Computed values

Task: estimate the r2SCAN meta-GGA result for NbMoSi4 (P4/mmm).
Answer: electrical resistivity at 300 K 18.2 μΩ-cm

Q: What does r2SCAN meta-GGA give for ordered Zr$_2$CS$_{0.5}$Se$_{0.5}$ (P-6m2)?
A: The electrical resistivity at 300 K is 17.1 μΩ-cm.

Q: What does GGA-PBEsol give for Rh$_2$PdAl (I4/mmm)?
A: The electrical resistivity at 300 K is 41.4 μΩ-cm.

Q: What does r2SCAN meta-GGA give for Ti$_4$SiC$_2$Sb (P-6m2)?
A: The electrical resistivity at 300 K is 21.2 μΩ-cm.

Task: estimate the r2SCAN meta-GGA result for Mg$_6$SnAl (P4/mmm).
Answer: electrical resistivity at 300 K 7.8 μΩ-cm

Q: What does GGA-PBEsol give for Mg$_3$Y$_3$Zn$_2$Al (P-62m)?
A: The electrical resistivity at 300 K is 50.0 μΩ-cm.

Task: estimate the r2SCAN meta-GGA result for ordered Ta$_{0.5}$Nb$_{0.5}$Mo (P4/mmm).
Answer: electrical resistivity at 300 K 4.8 μΩ-cm

Q: What does r2SCAN meta-GGA give for MgCoNi$_2$C (P4/mmm)?
A: The electrical resistivity at 300 K is 60.5 μΩ-cm.

Task: estimate the r2SCAN meta-GGA result for TiNbCN (P-3m1) (using the TiMoCN cell parameters).
Answer: electrical resistivity at 300 K 46.8 μΩ-cm

Q: What does GGA-PBEsol give for SrCa3Zn2 (P4mm)?
A: The electrical resistivity at 300 K is 21.8 μΩ-cm.

Q: What does r2SCAN meta-GGA give for LaSrMg4 (F-43m)?
A: The electrical resistivity at 300 K is 38.6 μΩ-cm.

Task: estimate the r2SCAN meta-GGA result for CaRuCuSi$_2$ (I-4m2).
Answer: electrical resistivity at 300 K 22.6 μΩ-cm

Task: estimate the GGA-PBEsol result for Mo$_2$RuAl$_3$ (P6$_3$/mmc) (using the Nb$_2$RuAl$_3$ cell parameters).
Answer: electrical resistivity at 300 K 80.5 μΩ-cm

Q: What does r2SCAN meta-GGA give for Y$_3$GaN (Pm-3m)?
A: The electrical resistivity at 300 K is 27.1 μΩ-cm.

Q: What does r2SCAN meta-GGA give for SrAuIn2Ge (I4mm)?
A: The electrical resistivity at 300 K is 17.6 μΩ-cm.

Q: What does r2SCAN meta-GGA give for Ag$_2$Cu$_5$Al (I4/mmm) (using the Ag$_2$Zn$_5$Al cell parameters)?
A: The electrical resistivity at 300 K is 8.3 μΩ-cm.